Relaxed structures from a DFT study of a Si dangling bond (backed by three O) near the interface of SiO2 on Si(001)

They can include metastable forms and reference structures, such as a clean host or a free molecule. Learned potentials proposed many of the starting structures, and made any amorphous part.

A reaction's end (H8NO86Si166, net moment 1 μB), relaxed in r2SCAN:
261
Lattice="12.1738 0 0 0 12.1738 0 -0.3008 0.1299 29.8115" pbc="T T T"
O 5.976 6.072 0.099
Si 9.354 11.25 0.121
O 3.808 1.394 0.2
Si 2.462 8.952 0.43
O 10.416 10.093 0.485
Si 2.261 0.925 0.551
Si 11.732 7.683 0.638
Si 7.111 10.569 0.638
Si 5.286 1.923 0.701
Si 11.907 3.909 0.738
Si 4.492 5.556 0.653
Si 7.46 6.619 0.686
Si 9.559 3.289 0.898
O 9.875 0.319 0.999
Si 2.32 10.986 1.695
Si 3.519 7.339 1.838
Si 6.109 0.083 1.931
Si 7.2 8.592 1.94
Si 10.908 9.434 1.932
Si 1.116 2.435 1.957
Si 8.413 4.966 2.044
Si 12.101 5.87 1.985
Si 4.822 3.736 2.077
Si 9.658 1.397 2.219
Si 0.51 10.419 3.174
Si 4.171 11.562 3.157
Si 2.919 3.139 3.322
Si 1.76 6.639 3.267
Si 5.325 8.009 3.252
Si 9.038 9.093 3.337
Si 7.804 0.689 3.438
Si 6.642 4.285 3.42
Si 10.248 5.555 3.393
Si 11.577 1.782 3.453
Si 3.542 1.22 4.574
Si 1.119 8.548 4.551
Si 4.748 9.803 4.64
Si 10.874 3.677 4.701
Si 2.359 4.915 4.731
Si 5.989 6.178 4.654
Si 8.437 10.961 4.677
Si 12.119 12.111 4.732
Si 7.202 2.48 4.798
Si 9.646 7.342 4.768
Si 1.774 0.609 6.027
Si 5.329 1.832 6.032
Si 4.195 5.527 6.048
Si 11.516 7.97 6.028
Si 2.925 9.153 5.982
Si 6.59 10.367 6.022
Si 9.06 3.071 6.089
Si 0.517 4.302 6.058
Si 7.796 6.732 6.071
Si 10.255 11.556 6.057
Si 9.661 1.226 7.408
Si 1.136 2.451 7.38
Si 4.769 3.674 7.389
Si 8.422 4.9 7.423
Si 12.092 6.133 7.399
Si 3.559 7.351 7.385
Si 7.196 8.557 7.417
Si 10.87 9.753 7.428
Si 2.35 10.963 7.387
Si 5.981 12.192 7.387
Si 7.815 0.634 8.746
Si 11.485 1.854 8.756
Si 2.95 3.074 8.751
Si 6.591 4.268 8.767
Si 10.262 5.518 8.761
Si 1.743 6.723 8.756
Si 5.379 7.933 8.775
Si 9.033 9.14 8.781
Si 0.523 10.39 8.767
Si 4.164 11.569 8.755
Si -0.084 0.047 10.129
Si 3.553 1.239 10.104
Si 7.223 2.454 10.128
Si 10.887 3.689 10.12
Si 2.359 4.896 10.123
Si 5.975 6.088 10.145
Si 9.626 7.301 10.148
Si 1.111 8.544 10.104
Si 4.773 9.759 10.127
Si 8.426 10.99 10.113
Si 1.737 0.655 11.493
Si 5.382 1.837 11.457
Si 9.052 3.096 11.478
Si 0.555 4.271 11.484
Si 4.156 5.488 11.53
Si 7.801 6.673 11.519
Si 11.468 7.92 11.469
Si 2.937 9.131 11.454
Si 6.599 10.386 11.471
Si 10.25 11.616 11.466
Si 9.671 1.286 12.83
Si -0.047 6.096 12.823
Si 7.172 8.541 12.802
Si 10.821 9.759 12.787
Si 2.318 10.954 12.781
Si 5.987 12.212 12.836
Si 1.172 2.476 12.905
Si 4.79 3.628 12.856
Si 8.433 4.861 12.928
Si 3.518 7.339 12.866
Si 8.977 9.184 14.139
Si 0.49 10.318 14.115
Si 4.129 11.539 14.144
Si 7.822 0.729 14.172
Si 11.485 1.889 14.23
Si 10.342 5.508 14.204
Si 5.356 7.972 14.184
Si 3.036 2.998 14.305
Si 6.559 4.22 14.283
Si 1.725 6.686 14.268
Si -0.115 12.144 15.45
Si 5.965 6.156 15.504
Si 9.707 7.393 15.466
Si 8.361 11.051 15.457
Si 3.572 1.082 15.646
Si 10.899 3.699 15.643
Si 2.491 4.88 15.618
Si 1.038 8.534 15.58
Si 4.758 9.777 15.577
Si 7.14 2.383 15.74
Si 7.927 6.572 16.674
Si 10.265 11.426 16.749
Si 1.765 0.076 16.829
Si 2.816 9.34 16.841
Si 6.433 10.912 16.797
Si 8.864 3.538 16.888
Si 0.659 4.3 16.917
Si 11.239 8.463 16.909
Si 5.538 1.034 16.985
Si 4.294 5.57 17.033
O 8.259 5.043 17.167
O 10.738 9.958 17.323
O 2.279 10.787 17.44
O 0.382 5.748 17.619
H 4.787 4.374 17.784
H 10.017 0.14 17.92
O 7.823 7.596 17.951
O 1.01 3.322 18.198
O 3.057 8.444 18.226
O 6.873 10.151 18.209
O 1.288 0.717 18.271
O 9.201 3.073 18.435
O 11.356 7.837 18.426
Si 4.138 7.3 18.668
Si 11.666 6.315 18.83
Si 7.021 8.665 18.839
O 10.309 5.465 18.962
O 5.524 8.077 19.028
Si 1.581 2.093 19.052
Si 4.617 1.382 19.162
O 3.191 2.197 19.264
H 1.978 10.745 19.442
Si 9.645 4.133 19.579
O 4.319 12.035 19.795
O 5.618 2.137 20.192
O 0.328 6.243 20.198
O 3.696 6.723 20.165
O 7.838 8.812 20.231
O 0.793 1.94 20.473
O 10.778 3.424 20.463
O 8.396 4.599 20.468
N 1.958 10.842 20.471
H 1.21 11.506 20.678
O 6.066 5.707 20.794
H 1.71 9.918 20.877
H 2.438 7.773 20.972
O 7.991 1.472 21.092
O 8.732 11.154 21.138
Si 3.585 11.416 21.079
O 10.596 0.882 21.154
Si 11.534 2.219 21.183
Si 4.712 6.348 21.397
Si 6.539 2.032 21.514
Si 7.26 4.913 21.541
O 1.678 8.121 21.474
Si 8.127 9.709 21.541
Si 0.508 6.981 21.609
Si 9.109 0.453 21.664
O 4.212 10.086 21.691
O 11.339 7.75 22.034
O 6.701 3.512 22.145
O 3.307 0.341 22.21
O 5.074 7.697 22.205
O 4.002 5.245 22.334
O 6.718 9.852 22.319
O 5.82 1.056 22.611
O 9.182 9.053 22.553
Si 5.26 9.244 22.612
O 11.784 2.685 22.711
O 0.856 5.805 22.65
O 7.756 5.846 22.771
Si 4.313 1.147 23.222
O 3.869 2.687 23.166
O 9.935 4.561 23.178
Si 10.394 8.258 23.236
O 9.028 0.553 23.277
Si 3.861 4.237 23.593
Si 10.993 3.535 23.843
Si 8.943 5.651 23.858
O 9.767 7.022 24.075
Si 1.083 5.364 24.182
O 11.297 9.157 24.241
O 4.978 9.426 24.197
O 2.434 4.507 24.282
O 11.307 0.244 24.453
Si 9.858 0.945 24.603
O 4.227 0.445 24.676
O -0.115 4.397 24.696
O 5.027 4.503 24.686
O 10.119 2.533 24.755
O 1.693 11.978 24.975
O 1.163 6.702 25.057
O 4.794 7.05 25.124
O 8.385 5.124 25.266
Si 5.429 8.498 25.465
O 7.054 8.492 25.6
Si 0.215 12.165 25.619
Si 3.08 12.275 25.779
O 9.079 0.45 25.901
Si 4.933 5.619 25.865
Si 11.17 9.384 25.856
O 9.575 9.417 26.083
O -0.263 10.764 26.314
Si 1.119 7.395 26.517
O 2.253 8.549 26.528
O 0.314 1.331 26.56
Si 8.062 9.268 26.623
O 2.904 1.406 26.724
Si 7.744 5.083 26.75
O 6.272 5.753 26.741
O 11.857 8.144 26.654
O 3.328 11.012 26.742
O 3.654 5.262 26.76
O 7.45 10.761 26.789
O 4.815 8.969 26.887
O 7.448 3.561 27.179
Si 8.275 12.098 27.185
Si 3.329 9.488 27.287
Si 1.554 1.936 27.469
O 1.744 3.557 27.61
O 1.378 6.217 27.612
O 7.268 1.046 27.738
Si 2.471 5.012 27.828
O 8.725 5.893 27.752
O 8.158 8.479 28.023
Si 7.278 2.521 28.404
O 9.313 11.714 28.358
Si 8.734 7.161 28.804
O 1.269 1.206 28.882
O 3.031 9.393 28.868
H -0.169 4.273 29.138
O 5.882 2.608 29.232
H 6.034 10.487 29.197
O 8.556 2.805 29.34
O 3.168 5.154 29.277
O 10.268 7.437 29.314
O 0.671 8.46 29.808

A reaction's end (H8NO86Si166, net moment 1 μB), relaxed in r2SCAN:
261
Lattice="12.1738 0 0 0 12.1738 0 -0.3008 0.1299 29.8115" pbc="T T T"
O 0.979 8.321 0.011
O 5.981 6.064 0.107
Si 9.371 11.242 0.118
O 3.82 1.383 0.217
Si 2.473 8.944 0.418
Si 2.271 0.915 0.547
O 10.429 10.081 0.486
Si 4.493 5.545 0.645
Si 11.741 7.671 0.642
Si 7.126 10.56 0.633
Si 5.3 1.916 0.701
Si 11.917 3.904 0.737
Si 7.469 6.612 0.676
Si 9.569 3.277 0.9
O 9.889 0.298 1.019
Si 2.332 10.976 1.693
Si 3.528 7.332 1.833
Si 6.123 0.074 1.928
Si 7.212 8.583 1.938
Si 10.918 9.425 1.932
Si 1.124 2.428 1.954
Si 8.422 4.96 2.04
Si 12.112 5.862 1.992
Si 4.832 3.729 2.076
Si 9.671 1.388 2.225
Si 5.334 8.004 3.248
Si 0.522 10.413 3.174
Si 4.183 11.556 3.155
Si 2.927 3.135 3.321
Si 1.773 6.635 3.269
Si 9.047 9.088 3.337
Si 7.812 0.684 3.439
Si 6.652 4.279 3.417
Si 10.255 5.55 3.393
Si 11.59 1.778 3.456
Si 3.552 1.216 4.57
Si 5.999 6.174 4.649
Si 1.131 8.544 4.551
Si 4.758 9.799 4.637
Si 10.882 3.674 4.7
Si 2.371 4.912 4.731
Si 8.447 10.957 4.676
Si -0.043 12.106 4.731
Si 7.21 2.477 4.795
Si 9.657 7.338 4.767
Si 1.785 0.606 6.026
Si 5.336 1.831 6.029
Si 4.207 5.526 6.047
Si 11.526 7.967 6.027
Si 2.935 9.153 5.981
Si 6.599 10.365 6.02
Si 9.069 3.068 6.086
Si 0.525 4.302 6.054
Si 7.805 6.732 6.067
Si 10.265 11.553 6.055
Si 9.671 1.225 7.406
Si 1.145 2.451 7.377
Si 4.779 3.673 7.39
Si 8.431 4.899 7.421
Si -0.071 6.131 7.399
Si 3.57 7.351 7.387
Si 7.207 8.556 7.418
Si 10.881 9.752 7.426
Si 2.36 10.962 7.39
Si 5.988 12.191 7.387
Si 7.823 0.636 8.743
Si 2.958 3.076 8.749
Si 11.495 1.854 8.751
Si 6.601 4.269 8.767
Si 10.271 5.519 8.757
Si 1.755 6.723 8.756
Si 5.39 7.936 8.777
Si 9.043 9.142 8.781
Si 0.531 10.391 8.766
Si 4.174 11.57 8.757
Si -0.076 0.05 10.126
Si 3.562 1.244 10.101
Si 7.231 2.456 10.124
Si 10.896 3.689 10.114
Si 2.372 4.896 10.122
Si 5.986 6.09 10.142
Si 9.635 7.301 10.144
Si 1.123 8.545 10.101
Si 4.785 9.763 10.127
Si 8.433 10.995 10.11
Si 1.744 0.659 11.49
Si 5.39 1.844 11.459
Si 9.06 3.102 11.476
Si 0.565 4.275 11.48
Si 4.169 5.491 11.532
Si 7.812 6.677 11.519
Si 11.476 7.923 11.465
Si 2.947 9.133 11.452
Si 6.609 10.396 11.474
Si 10.255 11.626 11.466
Si 9.675 1.297 12.834
Si -0.039 6.1 12.82
Si 7.183 8.547 12.8
Si 10.826 9.764 12.775
Si 2.33 10.958 12.775
Si 5.995 12.224 12.842
Si 1.184 2.482 12.9
Si 4.805 3.634 12.866
Si 8.442 4.862 12.93
Si 3.53 7.343 12.866
Si 8.986 9.198 14.131
Si 0.496 10.321 14.094
Si 4.137 11.547 14.141
Si 7.826 0.752 14.181
Si 11.492 1.907 14.22
Si 10.35 5.514 14.199
Si 5.37 7.976 14.181
Si 3.043 3.009 14.3
Si 6.578 4.223 14.296
Si 1.733 6.688 14.259
Si -0.107 12.153 15.418
Si 5.975 6.161 15.507
Si 9.712 7.404 15.453
Si 8.363 11.064 15.45
Si 3.587 1.094 15.639
Si 10.921 3.716 15.649
Si 2.5 4.887 15.619
Si 1.047 8.541 15.562
Si 4.769 9.781 15.567
Si 7.151 2.396 15.777
Si 7.936 6.599 16.677
Si 10.277 11.441 16.729
Si 1.764 0.099 16.809
Si 2.821 9.346 16.83
Si 6.436 10.926 16.796
Si 8.896 3.566 16.914
Si 0.675 4.326 16.948
Si 11.25 8.463 16.895
Si 5.531 1.042 17.014
Si 4.299 5.581 17.029
O 8.305 5.079 17.165
O 10.743 9.964 17.266
O 2.291 10.81 17.352
O 0.398 5.784 17.62
H 4.787 4.354 17.731
H 10.039 0.154 17.9
O 7.83 7.633 17.935
O 1.245 0.76 18.207
O 1.019 3.349 18.215
O 3.047 8.425 18.179
O 6.88 10.169 18.197
O 11.355 7.858 18.409
O 9.263 3.126 18.45
Si 4.122 7.298 18.677
Si 7.007 8.684 18.841
Si 11.743 6.369 18.877
O 5.511 8.093 18.979
Si 1.571 2.087 19.056
O 10.404 5.496 19.064
Si 4.583 1.324 19.211
O 3.181 2.184 19.242
Si 9.683 4.169 19.631
H 1.758 10.631 19.675
O 4.269 11.998 19.799
O 3.72 6.647 20.115
H 11.206 10.069 20.15
O 5.605 2.102 20.2
O 0.5 6.405 20.176
O 7.813 8.826 20.231
O 0.779 1.953 20.465
O 10.765 3.417 20.53
O 8.399 4.638 20.459
N 1.923 10.767 20.666
O 6.067 5.73 20.814
O 7.998 1.481 21.083
H 1.137 11.273 21.052
Si 3.468 11.367 21.086
O 10.589 0.862 21.154
Si 11.534 2.192 21.205
O 8.691 11.155 21.156
Si 4.683 6.356 21.394
H 1.802 8.922 21.448
Si 6.54 2.022 21.517
Si 7.255 4.925 21.542
Si 8.138 9.688 21.562
Si 9.099 0.449 21.667
Si 0.622 6.987 21.679
O 4.326 10.156 21.708
O 1.812 8.045 21.884
O 11.351 7.624 22.04
O 6.705 3.511 22.123
O 3.32 0.344 22.218
O 5.057 7.7 22.2
O 4.011 5.233 22.343
O 6.782 9.76 22.421
O 9.264 9.038 22.494
O 5.853 1.052 22.632
O 0.882 5.702 22.627
Si 5.268 9.241 22.625
O 11.789 2.634 22.739
O 7.77 5.826 22.788
Si 4.33 1.121 23.213
O 3.902 2.672 23.176
O 9.967 4.552 23.199
Si 10.432 8.215 23.213
O 9.026 0.564 23.282
Si 3.891 4.22 23.594
Si 11.014 3.513 23.86
Si 8.964 5.639 23.863
O 9.758 7.024 24.09
Si 1.115 5.317 24.17
O 11.324 9.123 24.224
O 4.973 9.406 24.219
O 2.476 4.484 24.318
O 11.3 0.222 24.464
Si 9.859 0.941 24.606
O 4.248 0.434 24.684
O -0.078 4.354 24.713
O 5.063 4.487 24.69
O 10.131 2.524 24.781
O 1.17 6.671 25.032
O 1.701 11.972 24.968
O 4.805 7.028 25.153
O 8.413 5.106 25.277
Si 5.436 8.482 25.471
O 7.064 8.469 25.613
Si 0.224 12.14 25.612
Si 11.191 9.355 25.833
Si 3.092 12.259 25.765
O 9.074 0.447 25.905
Si 4.958 5.592 25.871
O 9.595 9.403 26.076
O -0.243 10.733 26.303
Si 1.132 7.365 26.486
O 2.266 8.518 26.523
O 0.318 1.301 26.569
O 11.871 8.116 26.643
Si 8.083 9.247 26.613
O 2.913 1.38 26.732
Si 7.766 5.059 26.75
O 3.326 10.993 26.736
O 3.694 5.218 26.785
O 6.295 5.724 26.759
O 7.47 10.737 26.807
O 4.828 8.953 26.902
O 7.477 3.533 27.184
Si 8.285 12.082 27.186
Si 3.335 9.47 27.271
Si 1.562 1.911 27.461
O 1.752 3.532 27.624
O 1.396 6.191 27.591
O 7.272 1.017 27.765
Si 2.484 4.987 27.819
O 8.743 5.859 27.771
O 8.189 8.463 28.022
Si 7.291 2.501 28.406
O 9.331 11.715 28.363
Si 8.748 7.142 28.796
O 1.276 1.192 28.888
O 3.031 9.383 28.861
H -0.157 4.276 29.14
O 5.896 2.603 29.241
H 6.04 10.474 29.2
O 3.159 5.142 29.288
O 10.277 7.413 29.332
O 8.565 2.78 29.356

A reaction's end (H8NO86Si166, net moment 1 μB), relaxed in r2SCAN:
261
Lattice="12.1738 0 0 0 12.1738 0 -0.3008 0.1299 29.8115" pbc="T T T"
O 5.976 6.073 0.099
Si 9.354 11.25 0.121
O 3.808 1.394 0.2
Si 2.462 8.953 0.43
O 10.416 10.093 0.484
Si 2.261 0.926 0.551
Si 11.731 7.684 0.638
Si 7.11 10.569 0.638
Si 5.286 1.924 0.701
Si 11.906 3.909 0.738
Si 4.492 5.556 0.652
Si 7.46 6.62 0.685
Si 9.558 3.289 0.898
O 9.875 0.319 0.999
Si 2.32 10.986 1.695
Si 3.519 7.339 1.838
Si 6.109 0.084 1.931
Si 7.2 8.592 1.94
Si 10.908 9.434 1.932
Si 1.116 2.436 1.956
Si 8.413 4.967 2.043
Si 12.101 5.871 1.984
Si 4.822 3.736 2.076
Si 9.658 1.398 2.219
Si 0.51 10.419 3.174
Si 4.171 11.562 3.157
Si 2.918 3.14 3.322
Si 1.76 6.64 3.266
Si 5.325 8.009 3.252
Si 9.038 9.094 3.337
Si 7.804 0.69 3.438
Si 6.642 4.285 3.419
Si 10.248 5.556 3.393
Si 11.577 1.783 3.453
Si 3.542 1.221 4.573
Si 1.12 8.548 4.551
Si 4.748 9.804 4.64
Si 10.874 3.678 4.701
Si 2.36 4.916 4.73
Si 5.989 6.179 4.654
Si 8.437 10.962 4.677
Si 12.119 12.112 4.731
Si 7.202 2.481 4.798
Si 9.646 7.343 4.767
Si 1.774 0.609 6.027
Si 5.329 1.833 6.032
Si 4.195 5.527 6.048
Si 11.516 7.97 6.028
Si 2.925 9.154 5.982
Si 6.59 10.367 6.022
Si 9.061 3.072 6.088
Si 0.517 4.303 6.058
Si 7.796 6.733 6.071
Si 10.255 11.557 6.056
Si 9.661 1.227 7.408
Si 1.136 2.452 7.38
Si 4.769 3.675 7.389
Si 8.423 4.901 7.423
Si 12.092 6.134 7.399
Si 3.559 7.352 7.385
Si 7.197 8.557 7.416
Si 10.871 9.754 7.427
Si 2.35 10.964 7.386
Si 5.981 12.193 7.387
Si 7.816 0.635 8.746
Si 11.485 1.855 8.756
Si 2.95 3.075 8.751
Si 6.592 4.269 8.767
Si 10.263 5.519 8.761
Si 1.743 6.724 8.756
Si 5.379 7.934 8.774
Si 9.033 9.141 8.781
Si 0.523 10.391 8.766
Si 4.164 11.569 8.754
Si -0.084 0.048 10.129
Si 3.553 1.24 10.104
Si 7.223 2.455 10.127
Si 10.887 3.69 10.12
Si 2.359 4.897 10.122
Si 5.975 6.089 10.145
Si 9.626 7.302 10.148
Si 1.111 8.545 10.104
Si 4.773 9.76 10.127
Si 8.426 10.991 10.113
Si 1.737 0.656 11.493
Si 5.382 1.838 11.457
Si 9.052 3.097 11.478
Si 0.555 4.272 11.484
Si 4.156 5.489 11.53
Si 7.801 6.674 11.519
Si 11.468 7.921 11.469
Si 2.937 9.132 11.454
Si 6.599 10.387 11.471
Si 10.25 11.617 11.466
Si 9.671 1.287 12.83
Si -0.047 6.097 12.823
Si 7.172 8.542 12.802
Si 10.821 9.76 12.787
Si 2.319 10.954 12.78
Si 5.987 12.213 12.835
Si 1.172 2.477 12.905
Si 4.79 3.628 12.856
Si 8.434 4.862 12.928
Si 3.518 7.34 12.866
Si 8.977 9.185 14.139
Si 0.49 10.319 14.114
Si 4.13 11.54 14.143
Si 7.822 0.73 14.171
Si 11.485 1.889 14.23
Si 10.342 5.508 14.204
Si 5.356 7.973 14.184
Si 3.036 2.999 14.305
Si 6.56 4.221 14.283
Si 1.725 6.686 14.268
Si -0.115 12.144 15.449
Si 5.965 6.157 15.504
Si 9.707 7.394 15.466
Si 8.361 11.052 15.457
Si 3.571 1.083 15.645
Si 10.899 3.7 15.642
Si 2.491 4.88 15.618
Si 1.038 8.535 15.579
Si 4.758 9.779 15.577
Si 7.14 2.384 15.74
Si 7.927 6.573 16.674
Si 10.265 11.427 16.749
Si 1.765 0.077 16.828
Si 2.816 9.341 16.84
Si 6.433 10.913 16.796
Si 8.864 3.539 16.888
Si 0.659 4.301 16.917
Si 11.239 8.464 16.908
Si 5.538 1.036 16.984
Si 4.294 5.571 17.032
O 8.259 5.044 17.167
O 10.737 9.959 17.322
O 2.278 10.789 17.44
O 0.381 5.75 17.618
H 4.786 4.375 17.785
H 10.018 0.141 17.92
O 7.822 7.596 17.95
O 1.01 3.325 18.199
O 3.056 8.445 18.226
O 6.873 10.152 18.208
O 1.288 0.719 18.27
O 9.202 3.074 18.434
O 11.355 7.838 18.426
Si 4.137 7.301 18.668
Si 11.666 6.317 18.83
Si 7.02 8.667 18.838
O 10.31 5.467 18.963
O 5.523 8.078 19.028
Si 1.581 2.095 19.052
Si 4.617 1.382 19.161
O 3.191 2.197 19.264
H 1.981 10.741 19.44
Si 9.645 4.133 19.579
O 4.32 12.036 19.794
O 5.618 2.137 20.191
O 0.33 6.246 20.196
O 3.695 6.724 20.165
O 7.837 8.813 20.231
O 0.792 1.941 20.473
O 10.778 3.424 20.463
O 8.396 4.6 20.467
N 1.958 10.844 20.469
H 1.211 11.51 20.67
O 6.065 5.709 20.794
H 1.708 9.922 20.879
H 2.437 7.778 20.973
O 7.991 1.474 21.092
O 8.732 11.155 21.138
Si 3.585 11.417 21.079
O 10.595 0.883 21.154
Si 11.533 2.22 21.183
Si 4.711 6.349 21.396
Si 6.539 2.032 21.513
Si 7.26 4.914 21.54
O 1.677 8.123 21.477
Si 8.127 9.71 21.541
Si 0.508 6.982 21.609
Si 9.109 0.454 21.664
O 4.212 10.086 21.69
O 11.337 7.749 22.034
O 6.7 3.513 22.144
O 3.306 0.341 22.21
O 5.074 7.698 22.205
O 4.002 5.245 22.333
O 6.718 9.853 22.319
O 5.82 1.057 22.61
O 0.856 5.805 22.649
O 9.182 9.053 22.553
Si 5.26 9.245 22.612
O 11.784 2.685 22.711
O 7.755 5.847 22.77
Si 4.313 1.147 23.222
O 3.868 2.687 23.166
O 9.935 4.562 23.179
Si 10.394 8.259 23.236
O 9.028 0.554 23.277
Si 3.861 4.237 23.593
Si 10.993 3.535 23.843
Si 8.943 5.651 23.857
O 9.766 7.023 24.075
Si 1.083 5.365 24.181
O 11.297 9.157 24.24
O 4.977 9.426 24.197
O 2.434 4.508 24.281
O 11.308 0.244 24.453
Si 9.858 0.946 24.603
O 4.227 0.445 24.676
O -0.115 4.398 24.696
O 5.027 4.504 24.686
O 10.12 2.534 24.755
O 1.694 11.978 24.974
O 1.164 6.703 25.056
O 4.794 7.05 25.123
O 8.384 5.125 25.266
Si 5.428 8.498 25.465
O 7.054 8.492 25.6
Si 0.215 12.165 25.619
Si 3.08 12.276 25.779
O 9.081 0.45 25.901
Si 4.933 5.62 25.865
Si 11.17 9.384 25.855
O 9.575 9.417 26.082
O -0.263 10.764 26.313
Si 1.119 7.396 26.516
O 2.253 8.549 26.528
O 0.314 1.331 26.559
Si 8.062 9.268 26.623
O 2.904 1.407 26.724
Si 7.744 5.084 26.75
O 6.272 5.753 26.741
O 11.857 8.145 26.654
O 3.328 11.012 26.742
O 3.655 5.262 26.76
O 7.451 10.761 26.788
O 4.815 8.969 26.887
O 7.447 3.561 27.179
Si 8.275 12.099 27.185
Si 3.329 9.488 27.287
Si 1.554 1.936 27.469
O 1.744 3.557 27.61
O 1.378 6.217 27.611
O 7.267 1.046 27.737
Si 2.471 5.012 27.828
O 8.725 5.893 27.752
O 8.158 8.48 28.023
Si 7.278 2.522 28.404
O 9.312 11.715 28.358
Si 8.734 7.162 28.804
O 1.269 1.206 28.882
O 3.031 9.393 28.868
H -0.169 4.274 29.138
O 5.882 2.608 29.232
H 6.034 10.488 29.197
O 8.556 2.804 29.34
O 3.167 5.155 29.277
O 10.268 7.438 29.314
O 0.671 8.461 29.807
